First-principles data

We ran PET-MAD-S 1.6+D3(BJ) (machine-learned potential) on Hf2S4Br3Cl (P1, triclinic) and found that its bulk modulus B0 is 23 GPa.